First-principles data

Formula & Symmetry & Case & Theory & Local moment on the V atom (charge -1, in its PAW sphere) [μB] \\
\hline
GaAl7N8 & Cm & vanadium (V, which isn't a vacancy) on Al's site, an ordered alloy, on the 4b site with 4 N neighbours at a mean 1.89 Å & r2SCAN meta-GGA & 2.39 \\